Simulation summary

TlFr2SbBr6 [#225], 121Sb Mössbauer spectrum | r²SCAN+rVV10 | isomer shift against InSb (Sb): -9.34 mm/s | quadrupole coupling (Sb): 0.00 mm/s
RbCs2Sb2Br9 [#164], 121Sb Mössbauer spectrum | r²SCAN+rVV10 | isomer shift against InSb (Sb): -8.69 mm/s | quadrupole coupling (Sb): 1.62 mm/s | field gradient Vzz (Sb): -3.70 ×10²¹ V/m² | field gradient's asymmetry (Sb): 0.00
GaRhNiLaSb [#129], 121Sb Mössbauer spectrum | r2SCAN | isomer shift against InSb (Sb): 2.01 mm/s | quadrupole coupling (Sb): 1.32 mm/s | field gradient Vzz (Sb): -3.00 ×10²¹ V/m² | field gradient's asymmetry (Sb): 0.00
Cu2SrSb2 [#12], 121Sb Mössbauer spectrum | r2SCAN | isomer shift against InSb (Sb): 0.61 mm/s | quadrupole coupling (Sb): -13.26 mm/s | field gradient Vzz (Sb): 30.3 ×10²¹ V/m² | field gradient's asymmetry (Sb): 0.26
AgSbSBr2 [#63], 121Sb Mössbauer spectrum | r²SCAN+rVV10 | isomer shift against InSb (Sb): -7.07 mm/s | quadrupole coupling (Sb): 6.42 mm/s | field gradient Vzz (Sb): 14.6 ×10²¹ V/m² | field gradient's asymmetry (Sb): 0.99
ZnAg2SbS4 [#82], 121Sb Mössbauer spectrum | r2SCAN | isomer shift against InSb (Sb): -4.76 mm/s | quadrupole coupling (Sb): 0.51 mm/s | field gradient Vzz (Sb): -1.16 ×10²¹ V/m² | field gradient's asymmetry (Sb): 0.00
CsSbClF3 [#121], 121Sb Mössbauer spectrum | r2SCAN | isomer shift against InSb (Sb): -6.10 mm/s | quadrupole coupling (Sb): 14.50 mm/s | field gradient Vzz (Sb): -33.1 ×10²¹ V/m² | field gradient's asymmetry (Sb): 0.01
Ti3SbN [#63], 121Sb Mössbauer spectrum | r2SCAN | isomer shift against InSb (Sb): 1.99 mm/s | quadrupole coupling (Sb): -4.19 mm/s | field gradient Vzz (Sb): 9.56 ×10²¹ V/m² | field gradient's asymmetry (Sb): 0.77